Calculated properties

H-covered Si(110) surface, band of the bend of SiH bonded to Ge and two Si (2 modes per cell) at the reacting site before the step H* + H* → H2(g) (at two bonded surface atoms (Ge-H and Ge-H)), 1.3 nm² cell by DFT (PBEsol) -> intensity-weighted centroid of the harmonic frequencies 592 1/cm
amorphous SiO2 with 4.1 OH/nm², band of the Si-O stretch of O bonded to two Si (mixed with the O-Si stretch of SiH3 bonded to O; one mode per cell) at the reacting site after the step O-H* + SiH3(NiPr2) → O-SiH3* + HNiPr2, 1.5 nm² cell by rev-vdW-DF2 (remark: such values missed their lab check in r2SCAN+rVV10; one small patch, and a learned potential made the glass; the product may have lower forms) -> harmonic frequency 1081 1/cm
β-Si3N4(0001) with 6.0 NH2 and 6.0 NH per nm², band of the Si-H stretch of SiH3 bonded to N (2 modes per cell) at the reacting site after the step N-H* + SiH3(NiPr2) → N-SiH3* + HNiPr2, 1.5 nm² cell by rev-vdW-DF2 (remark: such values missed their lab check in r2SCAN+rVV10; the product may have lower forms) -> intensity-weighted centroid of the harmonic frequencies 2120 1/cm